Simulation summary

[GGA-PBEsol] PbZn4Se5 (I4/mmm): mean atomic volume = 20.6 Å3/atom
[GGA-PBEsol] Pt₃Mo (P6₃/mmc, no. 194), fixed MoNi₃ cell: mean nearest-neighbor separation = 2.483 Å, average distance from the Pt site to its 12 nearest neighbors = 2.534 Å